* hydroxylated wurtzite ZnO(0001), with 5.6 bridging OH per nm², surface Zn atom (bonded to 4 O; 1.3 Å below the adsorbate-free surface's top heavy atom) beside intact adsorbed SiH4, coverage 0.92 per nm²: HSE06 ΔSCF on r2SCAN+rVV10 geometries (remark: its lab check passed, but had no case like this; the slab has an unscreened polarization field; the slab's own field lowers the top's lines by roughly 0.2 eV against the substrate's; its calibration, in a metal, may not carry over; at best metastable, as a reacted form is lower; a bond of the surface opens) core-level Zn 2p3/2 binding energy (from the vacuum level of the adsorbate-free surface, calibrated to one measured line) 1024.52 eV